* aqueous [ZrCl(H2O)7]³⁺, dodecahedral, singlet: ωB97M-V/SMD//B3LYP-D4 with no outer waters Wiberg bond order from Zr to Cl 0.83, lowest Wiberg bond order from Zr to water 0.35, highest Wiberg bond order from Zr to water 0.44